Relaxed structures from a DFT study of these cases:
- an O vacancy near the interface of amorphous Al2O3 on amorphous InGa3Zn2O8
- an O vacancy with added 2 H near the interface of amorphous Al2O3 on amorphous InGa3Zn2O8

They can include metastable forms and reference structures, such as a clean host or a free molecule. Learned potentials proposed many of the starting structures, and made any amorphous part.

A periodic cell (Al52Ga30In10O157Zn20), relaxed in r2SCAN:
269
Lattice="11 0 0 0 11 0 0 0 25.3497" pbc="T T T"
Ga 8.396 3.947 0.231
In 2.526 3.906 0.349
O 7.895 9.38 0.257
O 0.354 10.001 0.299
Zn 7.533 0.329 0.71
Zn 3.651 0.745 0.693
O 5.727 7.152 0.786
Ga 5.568 5.216 0.965
Ga 3.424 7.319 1.022
Ga 9.629 9.164 0.959
O 5.803 3.188 1.2
O 3.708 5.461 1.153
O 8.977 5.509 1.165
In 0.013 6.262 1.327
O 1.548 7.797 1.257
O 8.949 2.866 1.63
Zn 10.899 2.978 1.632
O 0.376 1.104 1.739
O 3.008 2.36 1.666
O 3.33 10.167 1.72
Zn 1.482 9.79 1.913
O 8.989 10.612 2.139
O 6.257 0.362 2.186
O 0.709 4.523 2.393
O 9.86 7.854 2.369
Ga 6.023 2.108 2.626
O 3.958 7.849 2.748
O 6.011 5.471 2.817
Zn 8.344 6.427 2.806
Ga 10.307 0.466 3.107
O 7.269 7.997 3.171
Zn 8.659 3.706 3.3
Ga 5.633 7.262 3.272
Ga 2.788 2.067 3.432
Ga 3.871 9.92 3.438
In 7.278 10.018 3.453
O 0.372 9.91 3.582
O 4.622 2.555 3.864
Zn 4.726 4.581 3.884
O 0.951 6.774 3.891
O 7.245 2.466 3.959
Ga 10.729 8.147 3.971
O 2.863 0.401 4.1
Ga 1.23 4.863 4.111
O 9.97 1.877 4.274
Zn 2.813 7.171 4.286
O 8.691 5.25 4.363
O 5.414 9.845 4.423
O 1.722 2.973 4.582
O 3.081 5.232 4.689
O 8.58 10.704 4.947
O 2.929 8.966 4.978
O 5.096 7.246 5.103
Zn 1.608 10.427 5.101
Ga 8.278 1.539 5.209
Ga 5.434 2.475 5.572
O 5.849 4.275 5.624
O 9.985 8.007 5.61
Zn 10.668 2.917 5.827
O 0.473 4.712 5.841
Ga 4.585 8.879 5.935
O 6.626 1.222 6.19
In 7.753 4.986 6.267
Zn 4.733 5.874 6.339
O 8.738 2.869 6.501
In 2.385 3.837 6.525
Zn 10.655 6.329 6.577
In 9.01 9.548 6.649
O 0.525 10.317 6.626
O 3.993 2.424 6.748
O 4.426 10.476 6.981
O 6.953 9.168 7.129
O 0.88 2.442 7.409
O 1.307 7.042 7.369
Ga 6.207 10.822 7.35
O 9.13 5.762 7.57
O 6.237 6.046 7.598
Ga 0.831 8.742 7.636
O 3.606 5.07 7.719
O 4.115 8.054 7.708
Zn 1.432 0.574 7.753
O 8.755 0.192 8.068
O 10.084 8.766 8.306
In 7.912 2.145 8.412
Ga 4.355 1.898 8.466
Zn 2.816 6.704 8.621
Ga 3.75 9.783 8.644
O 6.011 1.107 8.733
In 6.068 7.838 8.687
Ga 5.316 4.814 8.843
O 3.031 0.752 8.934
O 6.988 3.952 8.874
O 1.93 9.516 8.859
Ga 0.226 2.691 9.153
Zn 8.691 4.994 9.284
O 9.506 3.146 9.512
O 0.14 0.845 9.644
O 5.34 9.64 9.625
O 4.386 3.274 9.687
Ga 9.487 7.834 9.716
O 1.471 3.878 9.795
Ga 9.483 10.927 9.783
O 4.778 6.299 9.884
O 7.702 7.538 9.903
Zn 1.755 0.035 10.37
O 9.934 6.208 10.414
O 2.03 6.864 10.507
Zn 6.177 0.149 10.564
O 8.082 0.924 10.554
Ga 2.922 3.231 10.799
O 9.857 9.391 10.831
In 0.683 5.348 11.15
O 2.843 9.808 11.305
Zn 7.727 6.516 11.52
O 2.248 1.718 11.622
In 8.959 2.59 11.674
Ga 4.319 6.167 11.656
O 7.971 4.468 11.816
Ga 2.202 8.209 11.762
O 3.252 4.62 11.979
O 5.163 0.801 12.093
O 10.788 3.546 12.053
O 5.984 6.119 12.412
Zn 3.461 0.131 12.567
Ga 9.956 8.927 12.613
O 10.125 0.975 12.705
O 3.548 7.432 12.829
O 8.436 7.83 12.839
Ga 0.876 1.503 12.948
O 0.661 8.182 12.877
Al 6.798 4.708 13.074
O 0.852 5.534 13.26
Ga 6.019 1.759 13.367
O 7.833 1.931 13.402
O 5.55 3.529 13.374
O 1.807 0.02 13.595
Zn 3.741 4.123 13.75
Al 10.919 4.107 13.758
O 6.987 10.33 13.935
Ga 8.819 0.472 14.061
Ga 7.323 8.513 14.135
O 1.024 2.792 14.236
Al 0.769 6.977 14.211
O 9.74 9.833 14.19
O 7.433 5.45 14.585
Al 3.805 7.493 14.644
O 4.263 5.726 14.987
O 5.851 7.652 14.987
O 3.373 9.266 15.035
Al 9.185 5.636 15.068
O 10.255 7.168 15.107
O 5.5 1.421 15.159
O 2.151 6.832 15.242
Al 1.985 10.469 15.244
Al 6.517 0.013 15.536
O 3.261 3.476 15.537
Al 5.939 5.821 15.63
Al 9.944 8.873 15.716
O 8.195 0.444 15.913
O 8.173 8.53 15.871
Al 1.463 2.557 16.013
Al 2.588 5.204 15.976
O 2.332 0.989 16.075
O 0.606 9.592 16.059
Al 4.804 2.763 16.187
O 0.94 4.362 16.314
O 5.909 4.141 16.445
O 10.775 1.982 16.529
O 5.748 9.806 16.49
O 9.069 5.099 16.74
Al 4.096 9.329 16.673
Al 9.966 3.526 16.77
Al 6.62 8.211 16.77
O 8.228 2.857 17.111
O 6.801 6.39 17.142
O 4.277 7.664 17.085
Al 7.447 4.43 17.342
Al 8.205 1.186 17.53
O 2.925 10.164 17.557
O 4.454 1.945 17.662
O 2.829 5.378 17.7
Al 1.155 9.591 17.824
O 1.8 2.605 17.948
Al 2.805 1.012 17.958
Al 3.087 7.041 18.233
O 6.699 0.565 18.265
Al 1.381 4.394 18.35
O 1.577 7.942 18.27
O 10.383 9.086 18.343
O 7.042 8.554 18.445
Al 0.086 1.804 18.493
O 10.414 3.529 18.516
O 1.06 0.21 18.621
O 9.498 0.783 18.629
O 0.266 5.746 18.712
Al 7.425 6.835 18.91
O 7.689 4.807 19.073
Al 10.921 7.445 19.066
Al 5.302 1.53 19.186
Al 9.637 5.077 19.205
O 9.15 6.855 19.174
Al 6.555 10.062 19.387
Al 9.6 10.228 19.469
O 3.608 0.855 19.654
O 4.927 9.333 19.711
O 3.645 6.852 19.87
O 6.113 2.921 20.103
O 2.045 4.309 20.114
O 6.13 6.453 20.071
O 0.638 1.901 20.284
O 8.091 9.998 20.301
Al 1.114 0.169 20.523
Al 6.275 4.716 20.505
O 5.934 0.469 20.599
O 2.227 9.738 20.62
Al 5.09 7.822 20.708
Al 3.911 10.411 20.712
O 0.354 7.474 20.792
O 9.87 4.784 20.931
Al 3.11 5.522 20.866
O 10.573 10.357 20.885
Al 1.483 3.051 21.247
O 4.549 4.622 21.392
Al 6.681 1.826 21.457
Al 1.894 8.168 21.61
Al 0.288 5.824 21.694
O 6.417 8.481 21.74
O 3.765 8.289 21.94
O 8.367 2.257 21.978
O 7.293 4.853 22.04
O 2.049 6.302 22.022
Al 7.762 9.495 21.965
O 2.886 2.437 22.201
Al 8.873 4.014 22.163
O 1.185 0.404 22.327
O 0.705 4.042 22.444
O 4.09 10.943 22.502
Al 4.289 3.402 22.65
Al 10.793 10.193 22.666
O 5.777 2.462 22.84
O 9.27 9.031 22.789
O 7.243 0.02 22.919
Al 2.66 0.862 23.055
O 10.287 6.072 23.125
O 0.983 8.858 23.108
Al 8.534 1.266 23.486
Al 6.705 5.773 23.455
O 5.13 6.394 23.48
Al 4.342 7.917 23.534
Al 5.518 10.773 23.574
Al 9.447 7.478 23.655
O 10.082 0.5 23.899
O 9.319 3.826 23.916
Al 0.066 4.279 24.041
O 7.751 7.083 24.062
O 5.503 9.129 24.227
O 4.157 3.499 24.406
O 2.213 0.721 24.719
O 3.005 8.026 24.683
Al 5.815 2.612 24.764
O 6.726 4.566 24.825
Al 1.182 8.445 24.848
O 5.229 0.878 24.915
O 7.628 1.912 24.866
O 0.535 2.771 25.055
O 1.051 5.298 25.094
O 10.386 7.809 25.113
Al 6.726 8.166 25.099
Al 0.49 0.886 25.215

A periodic cell (Al52Ga30In10O157Zn20, charge +1, net moment 1 μB), relaxed in r2SCAN:
269
Lattice="11 0 0 0 11 0 0 0 25.3497" pbc="T T T"
O 7.888 9.401 0.233
Ga 8.379 3.927 0.254
O 0.306 9.93 0.298
In 2.538 3.912 0.428
Zn 7.577 0.355 0.726
Zn 3.634 0.681 0.675
O 5.622 7.196 0.72
Ga 9.604 9.115 0.937
Ga 5.558 5.241 0.97
Ga 3.452 7.346 1.006
O 5.817 3.208 1.215
O 3.7 5.474 1.165
O 8.96 5.481 1.183
O 1.533 7.742 1.207
In 10.996 6.211 1.261
O 8.979 2.837 1.639
O 3.017 2.298 1.661
Zn 10.922 2.89 1.695
O 3.304 10.107 1.713
O 0.38 1.014 1.777
Zn 1.454 9.713 1.917
O 8.986 10.579 2.144
O 6.265 0.364 2.177
O 0.791 4.476 2.32
O 9.861 7.814 2.326
Ga 6.023 2.104 2.63
O 6.007 5.508 2.811
Zn 8.312 6.41 2.795
O 3.937 7.823 2.777
O 7.255 8.002 3.106
Ga 10.292 0.405 3.155
Zn 8.669 3.681 3.303
Ga 5.622 7.284 3.334
Ga 2.804 2.021 3.435
Ga 3.853 9.87 3.435
In 7.274 10.018 3.454
O 0.366 9.847 3.596
O 4.625 2.551 3.866
Zn 4.747 4.584 3.895
O 0.925 6.726 3.861
O 7.25 2.458 3.965
Ga 10.697 8.091 3.958
O 2.863 0.355 4.108
Ga 1.243 4.822 4.073
O 9.972 1.858 4.294
O 8.69 5.239 4.348
Zn 2.772 7.146 4.297
O 5.41 9.786 4.397
O 1.734 2.951 4.561
O 3.084 5.222 4.685
O 8.602 10.688 4.945
O 2.932 8.922 5.008
Zn 1.603 10.373 5.107
Ga 8.27 1.524 5.229
O 5.149 7.224 5.156
Ga 5.434 2.457 5.576
O 5.847 4.264 5.635
O 9.978 7.984 5.612
Zn 10.649 2.913 5.848
O 0.471 4.691 5.806
Ga 4.599 8.856 5.951
O 6.612 1.179 6.164
In 7.752 4.982 6.241
Zn 4.73 5.866 6.387
O 8.719 2.854 6.536
In 2.389 3.843 6.506
Zn 10.667 6.306 6.566
O 0.517 10.295 6.639
O 3.986 2.419 6.742
In 9.024 9.54 6.667
O 4.455 10.449 6.978
O 6.974 9.15 7.145
O 0.882 2.453 7.422
O 1.304 7.017 7.381
Ga 6.231 10.809 7.38
O 9.134 5.734 7.545
O 6.247 6.006 7.648
Zn 1.435 0.581 7.717
O 3.59 5.061 7.739
O 4.131 8.024 7.737
Ga 0.825 8.716 7.656
O 8.733 0.187 8.105
O 10.084 8.764 8.348
Ga 4.343 1.89 8.46
In 7.926 2.164 8.483
Ga 3.764 9.762 8.636
O 6.017 1.132 8.729
Zn 2.784 6.676 8.676
In 6.081 7.827 8.712
O 3.031 0.715 8.886
Ga 5.319 4.804 8.887
O 1.947 9.467 8.864
O 6.996 3.953 9.03
Ga 0.236 2.688 9.167
Zn 8.692 5.005 9.258
O 9.535 3.17 9.589
O 5.367 9.667 9.613
O 0.14 0.839 9.653
O 4.364 3.268 9.683
Ga 9.475 7.871 9.78
Ga 9.483 10.932 9.816
O 1.423 3.914 9.851
O 4.731 6.282 9.919
O 7.687 7.572 9.969
Zn 1.757 10.97 10.316
O 9.859 6.205 10.458
Zn 6.202 0.173 10.559
O 8.1 0.963 10.589
O 1.895 6.843 10.553
Ga 2.903 3.266 10.79
O 9.854 9.412 10.903
In 0.577 5.322 11.247
O 2.855 9.762 11.284
O 2.292 1.679 11.511
Zn 7.857 6.481 11.557
Ga 4.378 6.136 11.704
In 9.023 2.586 11.758
Ga 2.158 8.189 11.78
O 8.116 4.476 12.007
O 3.255 4.609 12.036
O 5.219 0.85 12.104
O 10.905 3.429 12.226
O 6.054 6.117 12.436
Zn 3.505 0.143 12.464
O 10.169 0.876 12.728
Ga 9.959 9.011 12.719
Ga 0.915 1.495 12.821
O 3.564 7.43 12.796
O 8.469 7.847 12.913
O 0.65 8.234 12.976
Al 6.892 4.762 13.187
Ga 6.082 1.774 13.395
O 0.49 5.611 13.358
O 1.862 0.01 13.509
O 7.899 1.899 13.488
O 5.645 3.561 13.476
Zn 3.768 3.99 13.754
Al 0.205 3.995 13.982
O 6.954 10.293 13.973
O 1.396 2.684 14.117
Ga 7.233 8.495 14.101
Ga 8.92 0.498 14.16
Al 0.667 7.037 14.326
O 9.712 9.826 14.368
Al 3.791 7.502 14.579
O 7.446 5.594 14.69
O 4.222 5.718 14.971
O 5.759 7.657 14.99
O 3.398 9.26 15.052
Al 2.053 10.504 15.144
O 5.546 1.429 15.19
O 2.152 6.861 15.199
O 10.301 7.289 15.41
Al 6.523 0 15.547
O 3.315 3.474 15.591
Al 5.868 5.799 15.637
Al 8.7 6.476 15.716
O 0.889 4.37 15.821
Al 1.586 2.516 15.934
Al 2.582 5.216 15.888
O 8.127 8.255 15.891
O 8.211 0.343 15.984
Al 10.024 9.017 15.992
O 0.737 9.68 16.031
O 2.455 0.957 16.072
Al 4.837 2.75 16.215
O 10.857 1.97 16.397
O 5.906 4.151 16.47
O 5.751 9.811 16.512
Al 9.973 3.515 16.571
Al 4.098 9.337 16.68
O 9.084 5.112 16.757
Al 6.445 8.175 16.824
O 8.252 2.841 17.022
O 6.86 6.381 17.096
O 4.365 7.678 17.169
Al 7.455 4.382 17.336
Al 8.179 1.194 17.541
O 2.731 5.382 17.626
O 4.487 1.973 17.706
O 3.022 10.183 17.652
O 1.827 2.67 17.847
Al 1.272 9.654 17.76
Al 2.867 1.037 17.958
O 10.301 9.127 18.054
Al 3.072 7.027 18.22
O 1.577 7.987 18.212
O 6.692 0.584 18.28
O 10.483 3.551 18.334
Al 0.105 1.823 18.387
Al 1.402 4.377 18.451
O 7.003 8.532 18.456
O 1.079 0.242 18.555
O 9.528 0.818 18.568
O 0.295 5.759 18.588
Al 7.426 6.828 18.934
Al 10.937 7.448 18.947
O 7.697 4.827 19.04
Al 9.65 5.077 19.039
O 9.173 6.881 19.015
Al 5.317 1.56 19.239
Al 6.537 10.069 19.4
Al 9.604 10.242 19.367
O 3.595 0.912 19.685
O 4.9 9.358 19.699
O 3.608 6.824 19.858
O 6.14 2.945 20.127
O 6.111 6.449 20.066
O 0.647 1.933 20.189
O 2.027 4.312 20.157
O 8.116 10.03 20.237
Al 1.115 0.199 20.46
O 5.953 0.494 20.615
Al 6.271 4.721 20.555
O 2.217 9.762 20.58
O 9.921 4.769 20.745
O 0.348 7.506 20.675
Al 5.077 7.842 20.693
Al 3.894 10.435 20.703
O 10.599 10.322 20.774
Al 3.086 5.538 20.921
Al 1.42 3.035 21.267
O 4.521 4.615 21.411
Al 6.739 1.854 21.498
Al 0.196 5.864 21.607
Al 1.861 8.194 21.563
O 6.422 8.556 21.662
O 3.732 8.287 21.904
Al 7.754 9.582 21.922
O 8.404 2.381 22.003
O 7.318 4.917 22.046
O 1.945 6.31 22.013
Al 9 4.247 22.196
O 1.142 0.452 22.258
O 2.82 2.469 22.257
O 0.545 4 22.428
O 4.064 10.967 22.477
Al 10.768 10.214 22.602
Al 4.264 3.397 22.677
O 9.245 9.083 22.741
O 5.762 2.476 22.848
O 9.922 6.072 22.823
O 7.251 0.116 22.872
Al 2.616 0.846 23.045
O 0.955 8.875 23.055
O 5.105 6.427 23.391
Al 8.577 1.38 23.489
Al 6.679 5.802 23.46
Al 4.321 7.95 23.509
Al 5.514 10.835 23.538
Al 9.353 7.507 23.586
O 10.084 0.507 23.884
O 9.355 3.805 23.98
Al 0.12 4 24.102
O 7.684 7.137 24.071
O 5.489 9.177 24.168
O 4.143 3.511 24.431
O 2.188 0.573 24.696
O 2.984 8.036 24.651
Al 5.798 2.626 24.78
O 6.713 4.602 24.832
Al 1.16 8.419 24.802
O 5.209 0.897 24.907
O 7.622 1.943 24.882
O 1.001 5.202 25.018
O 10.373 7.738 25.014
O 0.594 2.624 25.106
Al 6.677 8.223 25.093
Al 0.486 0.779 25.249

A periodic cell (Al52Ga30H2In10O157Zn20, charge +4), relaxed in r2SCAN:
271
Lattice="11 0 0 0 11 0 0 0 25.3497" pbc="T T T"
O 7.886 9.459 0.219
Ga 8.301 4.014 0.344
O 0.309 9.969 0.295
O 5.482 7.157 0.379
In 2.507 3.923 0.493
Zn 7.603 0.405 0.69
Zn 3.712 0.707 0.74
Ga 5.523 5.268 0.958
Ga 3.424 7.348 1.012
Ga 9.595 9.159 0.961
O 5.928 3.285 1.213
O 3.673 5.48 1.21
O 8.921 5.571 1.183
O 1.526 7.782 1.243
In 10.989 6.247 1.342
O 3.092 2.33 1.693
O 8.958 2.943 1.708
O 3.317 10.133 1.732
O 0.398 1.063 1.8
Zn 10.885 2.923 1.775
Zn 1.467 9.77 1.925
O 6.257 0.425 2.124
O 8.988 10.633 2.116
O 0.821 4.492 2.337
O 9.832 7.859 2.36
Ga 6.034 2.149 2.628
O 3.968 7.85 2.743
O 6.014 5.601 2.765
Zn 8.28 6.479 2.85
O 7.172 8.087 2.896
Ga 10.292 0.417 3.159
Zn 8.616 3.803 3.383
Ga 5.615 7.342 3.405
In 7.234 10.073 3.401
Ga 2.833 2.039 3.457
Ga 3.838 9.917 3.461
O 0.375 9.886 3.596
Zn 4.772 4.611 3.845
O 4.647 2.577 3.87
O 0.894 6.739 3.865
O 7.245 2.503 3.967
Ga 10.712 8.148 3.959
O 2.838 0.383 4.136
Ga 1.304 4.836 4.091
Zn 2.753 7.196 4.219
O 9.988 1.88 4.265
O 5.401 9.849 4.41
O 8.624 5.35 4.452
O 1.779 2.982 4.581
O 3.121 5.295 4.631
O 8.568 10.733 4.88
O 2.91 8.951 4.983
Ga 8.289 1.574 5.188
O 5.17 7.304 5.188
Zn 1.582 10.42 5.16
Ga 5.444 2.513 5.59
O 5.831 4.318 5.602
O 9.989 8.029 5.613
Zn 10.691 2.879 5.808
O 0.481 4.679 5.799
Ga 4.551 8.916 5.978
O 6.663 1.28 6.238
Zn 4.624 5.872 6.283
In 7.685 5.026 6.406
Zn 10.632 6.276 6.405
O 8.754 2.951 6.461
In 2.36 3.747 6.567
In 8.954 9.567 6.588
O 0.42 10.311 6.631
O 4.033 2.422 6.787
O 4.434 10.506 7.019
O 6.9 9.154 7.083
O 0.859 2.363 7.374
Ga 6.226 10.83 7.356
O 1.101 6.995 7.51
O 9.102 6.006 7.594
O 6.138 6.072 7.59
Ga 0.657 8.716 7.613
O 3.514 5.082 7.674
O 3.993 8.092 7.71
Zn 1.42 0.489 7.87
O 8.665 0.175 7.998
In 7.892 2.131 8.276
O 9.905 8.814 8.426
Ga 4.376 1.815 8.493
Zn 2.719 6.715 8.615
In 5.93 7.861 8.65
O 6.956 3.966 8.7
Ga 3.676 9.847 8.701
O 6.059 1.067 8.798
Ga 5.217 4.818 8.765
O 1.835 9.501 8.762
O 3.04 0.718 9.015
Ga 9.217 7.173 9.019
Ga 0.17 2.587 9.103
O 9.435 2.943 9.534
O 0.085 0.751 9.582
O 4.383 3.288 9.632
Ga 9.46 10.605 9.628
O 1.371 3.834 9.728
O 5.245 9.587 9.688
O 4.608 6.282 9.826
O 7.633 7.683 9.824
Zn 8.375 4.631 9.903
O 9.701 6.015 10.387
Zn 1.145 10.355 10.424
O 1.885 6.779 10.595
Zn 6.311 10.963 10.561
O 8.201 0.493 10.708
Ga 2.864 3.263 10.652
O 10.374 9.528 10.921
In 0.501 5.302 11.136
O 2.687 9.681 11.242
In 9.118 2.191 11.647
Ga 4.18 6.048 11.592
Zn 7.328 7.028 11.551
O 7.899 3.905 11.674
O 2.642 1.838 11.814
Ga 2.115 8.093 11.865
O 10.939 3.373 12
O 3.084 4.587 11.979
Zn 3.61 0.008 12.245
O 5.446 0.395 12.25
O 5.943 5.87 12.162
Ga 10.013 8.838 12.533
Al 6.655 4.394 12.753
O 3.624 7.419 12.758
O 8.344 7.983 12.831
O 10.375 0.927 12.886
Ga 1.15 1.361 12.874
O 0.669 8.11 13.076
O 5.445 3.203 13.189
Zn 3.516 3.286 13.392
O 0.248 5.564 13.427
Ga 6.179 1.496 13.483
O 8.011 1.864 13.588
O 2.079 10.946 13.574
Al 0.211 3.865 13.662
O 1.558 2.764 14.102
Ga 9.06 0.426 14.208
O 9.665 9.637 14.161
O 7.303 5.144 14.29
H 9.06 2.893 14.387
Ga 7.625 8.726 14.37
Al 0.578 6.947 14.453
Al 3.738 7.453 14.519
O 7.221 10.546 14.526
H 8.207 4.974 14.59
O 9.911 3.299 14.695
O 6.183 7.683 15.03
O 4.437 5.87 15.054
O 2.175 6.66 15.107
O 3.414 9.115 15.154
Al 2.181 10.476 15.229
O 5.482 1.446 15.251
Al 6.124 5.85 15.509
O 3.486 3.539 15.617
O 10.475 7.509 15.725
Al 1.94 2.664 15.932
Al 2.951 5.266 15.901
Al 10.1 9.421 15.921
Al 6.393 0.138 16.009
O 9.528 0.259 16.037
O 2.446 1.008 16.102
O 0.916 4.168 16.102
O 0.835 9.787 16.138
O 8.335 8.564 16.233
Al 4.973 2.778 16.311
Al 10.165 3.792 16.433
O 6.078 4.148 16.465
O 9.122 5.202 16.459
O 5.663 9.736 16.638
Al 9.087 6.949 16.711
O 8.615 2.844 16.811
Al 4.069 9.181 16.807
Al 6.497 8.194 16.886
O 7.076 6.417 17.017
Al 7.663 4.278 17.217
Al 8.673 1.181 17.295
O 4.464 7.567 17.278
O 7.063 0.713 17.475
O 2.852 5.349 17.658
O 3.029 10.197 17.655
O 4.497 1.956 17.799
O 1.807 2.601 17.888
Al 1.303 9.656 17.902
Al 2.86 0.987 18.033
O 1.719 7.944 18.246
O 10.562 3.518 18.258
Al 3.199 6.969 18.345
Al 1.468 4.392 18.365
O 10.525 9.184 18.356
O 0.341 5.751 18.596
O 9.224 6.882 18.559
O 6.947 8.362 18.593
O 1.144 0.309 18.676
O 9.669 0.935 18.695
Al 0.201 1.891 18.743
O 7.912 4.778 18.888
Al 7.388 6.645 18.905
Al 9.736 5.02 19.043
Al 0.075 7.48 18.961
Al 5.14 1.617 19.422
Al 9.687 10.322 19.477
O 3.539 0.821 19.818
O 4.778 9.189 19.775
Al 6.498 9.667 19.775
O 3.651 6.749 20.009
O 6.142 6.284 20.101
O 6.079 2.943 20.226
O 2.025 4.299 20.158
O 8.204 9.979 20.231
O 6.182 0.479 20.266
O 0.662 1.958 20.423
O 2.049 9.653 20.515
Al 1.144 0.198 20.592
O 0.248 7.47 20.719
Al 6.1 4.641 20.774
O 9.902 4.859 20.756
Al 3.743 10.177 20.802
Al 5.075 7.659 20.928
O 10.559 10.489 20.949
Al 3.026 5.501 21.017
Al 1.468 3.11 21.379
O 6.505 8.707 21.436
Al 6.847 1.714 21.526
O 4.431 4.564 21.543
Al 1.759 8.195 21.631
Al 0.159 5.884 21.685
O 8.458 2.474 21.987
O 3.63 8.499 21.956
Al 7.856 9.677 21.956
O 7.282 4.935 22.108
O 1.908 6.349 22.065
Al 8.965 4.328 22.201
O 4.12 0.03 22.435
O 1.265 0.35 22.364
O 2.796 2.483 22.374
O 0.542 4.094 22.47
O 7.166 0.187 22.7
Al 10.775 10.285 22.733
O 5.784 2.438 22.84
Al 4.272 3.325 22.769
O 5.2 6.734 22.797
O 9.848 6.045 22.897
O 9.259 9.147 22.858
Al 2.693 0.846 23.131
O 0.887 8.847 23.105
Al 6.624 5.926 23.434
Al 4.29 8.07 23.536
Al 5.549 10.933 23.512
Al 8.874 1.862 23.619
Al 9.345 7.54 23.648
O 10.162 0.669 23.941
O 9.372 3.695 24.001
O 7.642 7.234 24.031
O 5.516 9.258 24.104
Al 0.138 4.073 24.161
O 4.191 3.566 24.492
O 2.956 8.018 24.652
O 2.251 0.618 24.776
Al 5.84 2.656 24.793
O 6.678 4.708 24.782
O 5.234 0.942 24.913
O 7.642 2.019 24.89
Al 1.131 8.422 24.85
O 0.653 2.701 25.149
O 0.989 5.29 25.057
O 10.352 7.754 25.074
Al 6.667 8.311 25.086
Al 0.55 0.838 25.31
